{"formula": "stannite Cu2MgS4Sn", "xc": "DFT (r2SCAN)", "formation enthalpy [eV atom⁻¹]": -0.73}
{"formula": "RbMoO2F3", "sg": "Imma", "xc": "r2SCAN+rVV10", "formation enthalpy [eV atom⁻¹]": -2.71}
{"formula": "V2FeBeP2", "sg": "P-4m2", "xc": "r2SCAN+rVV10", "formation enthalpy [eV atom⁻¹]": -0.67}
{"formula": "MgN2Zr", "sg": "No. 122", "xc": "DFT (r2SCAN)", "formation enthalpy [eV atom⁻¹]": -1.42}
{"formula": "La2Y4O9", "sg": "C2/m", "xc": "DFT (r2SCAN)", "formation enthalpy [eV atom⁻¹]": -3.77}
{"formula": "STl", "sg": "No. 140", "xc": "DFT (PBE)", "formation enthalpy [eV atom⁻¹]": -0.21, "lab value": "formation enthalpy = -52.72 kJ/mol (298 K)"}
{"formula": "B2BaO6Si", "sg": "No. 14", "xc": "DFT (r2SCAN)", "formation enthalpy [eV atom⁻¹]": -2.94}
{"formula": "LiNb2Se4", "sg": "No. 164", "xc": "r2SCAN+rVV10", "formation enthalpy [eV atom⁻¹]": -1.15}